{"compound": "CH₃CHOH(ad) on a Mo(110) slab preloaded with 2.3 C5H4Et groups per nm²", "system": "1.75 nm² cell", "method": "optB88-vdW//rev-vdW-DF2", "remark": "the same calculation in rev-vdW-DF2 missed its lab check on clean surfaces; the clean surface's cell may differ in width", "ΔΔE_ads vs. clean surface (positive = weaker binding) [eV]": 0.22}